| Crystal | Space group | Case | Theory | Remark | Result |
|---|---|---|---|---|---|
| Al4CuAg5 | Pm | Zn incorporated on the Ag sublattice (site 4 of 5), on 1 of 20 sublattice sites | DFT (r2SCAN) | - | cell length a 2.868 angstrom; length of lattice vector b 4.505 angstrom; lattice constant c 12.29 angstrom; avg. dopant–NN distance (12 neighbors) 2.816 angstrom; relative variation of the volume per atom -0.443 % |
| Pb2SnS3 | Pmmn | (110) surface, 11.7 Å film | DFT (LDA) | - | CBM depth below vacuum 3.87 eV |
| ZnGeSbP | I212121 | - | HISS | - | hole effective mass (harmonic mean over directions) 0.176 m₀; ZnGeP2–ZnGeSb2 mixing energy (I-42d endmembers as reference) 74.27 meV atom⁻¹ |
| CrLiGe2O6 | C2/c | (001) facet, 5.1 Å thick | hybrid DFT (HSE06) | - | valence band maximum below the vacuum level 7.32 eV |
| Al3YO6 | - | slab model of the (100) surface, thickness: approx. 10 Å, indexing: ordered cell | hybrid DFT (HSE06) | - | CBM depth below vacuum 1.97 eV |
| AlPt2 | I4/mmm | neutral Al monovacancy, in the aluminum-rich limit, using a cell of 27 atoms | DFT (PBEsol) | doubtful | defect formation energy 2.72 eV |
| NiCo5Rh2 | R3m | - | DFT (PBEsol) | - | cell length a 2.547 angstrom; lattice constant c 48.89 angstrom; density ρ 10.14 g/cm3; ⟨dNN⟩ 2.459 angstrom; minimum interatomic distance 2.419 angstrom |
| Cd3Mg3Se5Te | P3m1 | P incorporated on the Se sublattice (site 5 of 5), on 1 of 20 sublattice sites | r²SCANh | - | theoretical maximum bandgap in the neighbourhood of the Fermi energy 1.245 eV; theoretical energy separation between the highest filled and lowest empty states 0.056 eV; largest local spin magnetic moment μ_spin 0.231 μ_B |
| LuSbI6 | C2 | two-dimensional structure, 3-layer | rVV10 | - | valence band maximum below the vacuum level 6.22 eV |
| Sn2AuPd9 | P4/mmm | neutral Pd monovacancy (site 1 of 4), relative to the pure elements, supercell of 24 atoms | hybrid DFT (HSE06) | doubtful: it includes the strain energy of another functional's geometry | defect formation energy 1.24 eV |
| Pt5Cu3 | R-3m | - | DFT (LDA) | - | theoretical bandgap 0.00 eV |
| Mn3Cr2V | P4/mmm | - | BEEF-vdW | - | DOS within ~0.2 eV of EF 1.379 states/eV per atom |